Calculated properties

hybrid DFT (HSE06) predicts that Na9Sm6NbO16 (space group P-42m) (remark: 4f moments left out) has a net magnetization of 0.0 μB per atom. hybrid DFT (HSE06) predicts that Cs2BaCaCl6 (space group Fm-3m) has a calculated direct band gap of 6.26 eV, a density of 2.92 g/cc and an energy above the lowest-energy combination of other phases of 39 meV per atom. rev-vdW-DF2 gives RbAsSeS (space group Cm) a density of 3.69 g/cc. DFT (r2SCAN) gives Ba3PbBr8 (space group I4/mmm) a calculated E_gap of 4.0 eV. r2SCAN+rVV10 predicts that Bi3GaO6 (space group R3) has a density of 9.21 g/cc and a cohesive energy per atom of 4.17 eV/atom. r2SCAN+U predicts that FeClF2 (space group C222_1) has a maximum local moment m_max of 3.97 μB, a magnetisation μ_0M of 0.00 T and an energy change from FM to the most stable non-FM ordering of -117 meV per magnetic atom. LDA against the same mixture gives Ta2CN (space group R-3m) (compare: mixture) an energy above the competing phase assemblage in the local-density approximation of 96 meV per atom. DFT (PBE) predicts that Mn2Fe4BP2 (space group Amm2) has a volume per atom of 11 Å3/atom. DFT (r2SCAN) predicts that LuAsS (space group Pnma) has a net magnetization of 0.0 μB per atom. r2SCAN+U gives LiMn3O4 (space group Cmmm) a density of 4.86 g/cc. DFT (r2SCAN) gives Eu2Pd5Au (space group P4/mmm) a volume per atom of 18 Å3/atom. r2SCAN+rVV10 predicts that Cs3NaPb8O18 (space group P2/m) has a volume per atom of 20 Å3/atom. hybrid DFT (HSE06) gives beryllium carbonate (space group I-4) a calculated direct band gap of 8.01 eV. DFT (r2SCAN) predicts that Fe2MnGa (space group Cmcm) has a net magnetization of 2.1 μB per atom. DFT (r2SCAN) predicts that Sr2Pd3Si (space group R-3m) has a density of 7.28 g/cc, an energy above the lowest-energy combination of other phases of 52 meV per atom, a cohesive energy per atom of 4.11 eV/atom and a D(E_F) of 0.41 per eV per atom. DFT (r2SCAN) gives Co2VSi (space group Fm-3m) a net magnetization of 0.8 μB per atom.